{"compound": "mercury beryllium telluride (HgBe4Te5)", "space_group": "C2", "method": "r²SCAN", "computed VBM–CBM gap [eV]": 1.9}
{"compound": "La3Sb5O12", "space_group": "I-43m", "method": "r²SCAN", "computed VBM–CBM gap [eV]": 3.7}
{"compound": "La3Cu3Bi4", "space_group": "I-43d", "method": "r²SCANh", "computed VBM–CBM gap [eV]": 0.7}
{"compound": "bismuth indium oxide (BiInO3)", "space_group": "Pnma", "method": "HSE", "computed VBM–CBM gap [eV]": 3.7}
{"compound": "IrTa8Si16N32", "space_group": "Amm2", "method": "r²SCAN", "remark": "without spin-orbit coupling", "computed VBM–CBM gap [eV]": 0.1}
{"compound": "Ce8BiTh3O24", "space_group": "P3m1", "method": "HSE", "computed VBM–CBM gap [eV]": 0.9}
{"compound": "Cs2Ga2TeSe3", "space_group": "P1", "method": "HSE", "computed VBM–CBM gap [eV]": 3.1}
{"compound": "sodium erbium iridium sulfide (Na3Er2IrS6)", "space_group": "C2/m", "method": "HSE", "remark": "4f levels left out", "computed VBM–CBM gap [eV]": 2.9}
{"compound": "silver indium gallium oxide (AgIn7Ga24O48)", "space_group": "P1", "method": "HSE", "computed VBM–CBM gap [eV]": 1.9}
{"compound": "Mg4Se3Cl2", "space_group": "Fdd2", "method": "r²SCAN+rVV10", "computed VBM–CBM gap [eV]": 3.0}
{"compound": "RbSr2NCl2", "space_group": "P-3m1", "method": "DD-RSH-CAM with spin-orbit coupling", "computed VBM–CBM gap [eV]": 3.3}
{"compound": "hafnium zirconium oxide (Hf2ZrO6)", "space_group": "P21/c", "method": "HSE", "computed VBM–CBM gap [eV]": 5.4}
{"compound": "PdCu3Sb", "space_group": "P4/nmm", "method": "r²SCAN", "computed VBM–CBM gap [eV]": 0.0}
{"compound": "Mg3SiO", "space_group": "C2/c", "method": "HSE", "computed VBM–CBM gap [eV]": 1.1}
{"compound": "Mo9S26", "space_group": "Cm", "method": "DD-r²SCANH with spin-orbit coupling", "computed VBM–CBM gap [eV]": 2.0}
{"compound": "thallium indium phosphide (TlInP2)", "space_group": "I-42d", "method": "HSE", "computed VBM–CBM gap [eV]": 0.5}
{"compound": "rhenium copper boride (Re16CuB24)", "space_group": "P-3m1", "method": "r²SCAN", "computed VBM–CBM gap [eV]": 0.0}
{"compound": "Ca2ZnMn2(CN2)5", "space_group": "C2/m", "method": "r²SCANh", "computed VBM–CBM gap [eV]": 3.6}
{"compound": "MgBe10C4N2", "space_group": "R-3m", "method": "HSE", "computed VBM–CBM gap [eV]": 2.1}
{"compound": "LaTiSbO6", "space_group": "P2/m", "method": "r²SCAN", "computed VBM–CBM gap [eV]": 3.1}
{"compound": "Hf3ZrC3N", "space_group": "P63mc", "method": "r²SCAN", "computed VBM–CBM gap [eV]": 0.0}
{"compound": "K2Mg5B4N8", "space_group": "C2/c", "method": "HSE", "computed VBM–CBM gap [eV]": 3.6}
{"compound": "Al8O7Cl8", "space_group": "P-1", "method": "r²SCAN+rVV10", "computed VBM–CBM gap [eV]": 2.8}
{"compound": "Ba12MoZnSn3P11", "space_group": "P1", "method": "HSE", "computed VBM–CBM gap [eV]": 0.7}
{"compound": "copper aluminum oxide (CuAl2O4)", "space_group": "P4122", "method": "r²SCAN+U", "computed VBM–CBM gap [eV]": 2.2}
{"compound": "copper molybdenum oxide (Cu2Mo4O13)", "space_group": "P-1", "method": "r²SCAN", "computed VBM–CBM gap [eV]": 0.8}
{"compound": "BeAl2Si34C36", "space_group": "Cm", "system": "NSP calculation", "method": "r²SCAN", "computed VBM–CBM gap [eV]": 2.1}
{"compound": "Si3AsN3", "space_group": "P63mc", "method": "HSE", "computed VBM–CBM gap [eV]": 2.9}
{"compound": "Ag2CuPS4", "space_group": "I-42m", "method": "HSE", "computed VBM–CBM gap [eV]": 1.4}
{"compound": "Ge2TeSe", "space_group": "R3m", "method": "r²SCAN+rVV10", "computed VBM–CBM gap [eV]": 0.6}
{"compound": "Cs3Lu2Cl9", "space_group": "R-3c", "method": "HSE", "computed VBM–CBM gap [eV]": 6.6}
{"compound": "GeWO4", "space_group": "P21/c", "method": "r²SCAN", "computed VBM–CBM gap [eV]": 1.7}